First-principles data

LiCd2GaSe4 (lithium cadmium gallium selenide) (space group I-4) was studied in r²SCAN+rVV10, where its stiffness matrix element C11 equals 61.9 GPa, its stiffness matrix element C12 equals 42.3 GPa, its stiffness matrix element C13 equals 39.4 GPa, its stiffness matrix element C33 equals 59.6 GPa, its stiffness matrix element C44 equals 22.8 GPa and its stiffness matrix element C66 equals 26.9 GPa.
Within r²SCAN, intermetallic Ca3Pd2Ga9 (space group Immm) is found to have a stiffness matrix element C11 of 152 GPa, a stiffness matrix element C12 of 51.7 GPa, a stiffness matrix element C13 of 39.8 GPa, a stiffness matrix element C22 of 126 GPa, a stiffness matrix element C23 of 44.0 GPa and a stiffness matrix element C33 of 146 GPa.
Within r²SCAN, intermetallic Eu5Rh2 (space group C2/c) is found to have a stiffness matrix element C46 of -0.5 GPa.
SnNTe (space group P21/c) was studied in r²SCAN+rVV10, where its stiffness matrix element C44 equals 40.8 GPa, its stiffness matrix element C55 equals 4.7 GPa, its stiffness matrix element C66 equals 2.1 GPa, its stiffness matrix element C15 equals 1.1 GPa, its stiffness matrix element C25 equals -6.2 GPa and its stiffness matrix element C35 equals -10.0 GPa.